Computed values

## O/Re(1 ML)/Os/Pt(111) (ε = +2%)
RPA (GPAW) results
O adatom adsorption energy (1/4 ML): -3.75 eV

## Ga hop across Si-O-Si unit no. 47 (167°), along Si(IV)-O-Si(IV), in SiO2 glass with an oxygen monovacancy
r2SCAN (VASP, relaxed) results
formation energy with respect to the atom in crystalline silicon: 1.84 eV
E_final − E_initial for the jump: 0.800 eV

## substitutional P on Si site 3 (1 Ge and 3 Si neighbours) in plane 5 of the a-Ti0.50(Si,Ge)0.50/Si0.5Ge0.5 contact (wide sample 3)
r²SCAN results
change in volume relative to the undoped structure: -0.142 Å^3
residual energy after dopant removal: -0.00062 eV
magnitude of the residual volume change after removing the dopant: 0.25 Å^3

## Si hopping along Ge(for Si³⁺)-O-Ge(for Si⁴⁺) at a Si(110)/SiO2 interface, model D (across 3: Si-O-Si 125°) at -3.0% strain
PET-MAD (a learned potential) results
E_final − E_initial for the jump: 0.875 eV
migration barrier E_m: 1.24 eV